Computed values

Formula & Case & Theory & Remark & Result \\
\hline
free-standing (111) slab of polar orthorhombic (Pca21) HfO2 with 6 cation layers & polar axis c, with 1 × (OH⁻ added on the positive face and H⁺ added on the negative face), doped with 1 Si for Hf per 45 Å² cell, dopants in the outermost cation layer at the polarization's negative face & PBEsol on r²SCAN+rVV10 geometries & not checked against measurements; includes a lasting rearrangement of the host & solution energy with α-cristobalite consumed and monoclinic HfO2 released 0.727 eV per Si \\
vacuum-separated Hf0.5Zr0.5O2 (001) slab containing 6 cation layers and constructed from the monoclinic structure (space group P21/c) & Hf and Zr in alternate planes, 2×1 cell, bare, doped with 1 Si for Hf per 53 Å² cell, dopants in the second cation layer at the face with the lower vacuum level before doping & PBEsol on r²SCAN+rVV10 geometries & not checked against measurements & solution energy with α-cristobalite consumed and monoclinic HfO2 released 1.233 eV per Si; doping-induced shift in the vacuum-level offset (high-E_vac side minus low-E_vac side, as assigned before doping) -0.07 eV \\